Simulation summary

Task: estimate the LAK on r²SCAN geometries result for an O atom (bonded to 3 In at 2.07 to 2.26 Å) in amorphous InGaZnO4 (sample 7, generated by quenching, no defect introduced) (remark: such values missed their lab check; a learned potential made the glass).
Answer: quadrupole coupling C_Q of ¹⁷O 4.86 MHz